- baddeleyite-type hafnium oxide, fluorine–niobium defect pair (F_O–Nb_Hf), charge 0, spin 1, on the O site with 3 Hf at a mean 2.08 Å, about C1 symmetry, nucleus: Hf with 7 O at 2.02 to 2.26 Å, 3.92 Å from the atom with the most spin: PBEsol on HSE06 geometries (remark: hardly checked against measurements for such a metal; the isotropic part lacks core polarization) isotropic hyperfine coupling constant of ¹⁷⁷Hf 3.96 MHz, ¹⁷⁷Hf dipolar HFC A_dip (A∥ = A_iso + 2A_dip) -0.36 MHz